DFT results

Task: estimate the DFT (r2SCAN) result for K_Mg in magnesium aluminate spinel.
Answer: d_min(K–O), q = 0 2.13 Å, displacement of K from the lattice site in charge state 0 0.16 Å, d_min(K–O), q = -1 2.19 Å and displacement of K from the lattice site in charge state -1 0.01 Å

Task: estimate the optB88-vdW//rev-vdW-DF2 result for the reaction Al(acac)Cl2* → Al(acac)Cl* + Cl* on Al-terminated NiAl(100) (acac: acetylacetonate) (remark: the same calculation in rev-vdW-DF2 missed its lab check; an adsorbate has partly split).
Answer: transition-state energy relative to the adsorbed reactant 0.07 eV